Crystal & Case & Functional & net spin moment at charge +1 [μB] & net spin moment at charge 0 [μB] & net spin moment at charge -1 [μB] \\
\hline
4H-silicon carbide & substitutional Cl impurity at the C site next to a substitutional Mg impurity at the Si site & DFT-HSE06 & 0 & 1 & 0 \\